Calculated properties

[r2SCAN+U+rVV10] Mo₂WNaKO₁₀ in #19: formation energy = -2.08 eV/atom
[r2SCAN] RhIn₂Ni₄SbO₁₂ in #146 (remark: the magnetic order is undecided): largest atomic moment = 1.56 μB, magnetisation = 0.33 T, size of the spin polarisation at Fermi level = 100 %
[r2SCAN] palmierite-type Nb₂Ba₃O₈: theoretical band gap = 5.27 eV
[r2SCAN] strontium monoxide (SrO) in #194: theoretical band gap = 3.82 eV; vs observed: SrO (phase not stated): band gap = 5.7 eV (indirect, approximate)
[r2SCAN+U] V₃AlFe₂O₁₂ in #63: largest atomic moment = 3.99 μB, magnetisation = 0.00 T, lead of parallel spins over the best other order = -17 meV per magnetic atom
[r2SCAN] Co₂Mn(110) surface in #139: work function = 4.61 eV
[r2SCAN+D4] TiSbTe4 in Cm: density = 6.34 g/cm³
[HSE06] ZnBa₂TeF₄ in #38: theoretical least direct gap = 3.44 eV, theoretical band gap with spin-orbit coupling = 3.30 eV
[LDA] CrWNb₃SiB₂ in #42, dilute Cu solute: heat of solution of Cu = 1.03 eV, heat of solution of Cu at saturation = 1.12 eV, change of volume by one atom of Cu = -0.3 Å³, excess of the heat at saturation over that from the element = 0.09 eV
[r2SCAN] Pt₄Ni₂Co₃ in #12: density = 15.15 g/cm³, cohesive energy = 5.20 eV/atom, states at Fermi level = 0.846 per eV per atom
[r2SCAN] WTl₂O₆ in #14: shear modulus = 39 GPa, Young's modulus = 105 GPa
[r2SCAN] Hf₂CuN₃ in #166: net magnetic moment = 0.00 μB/atom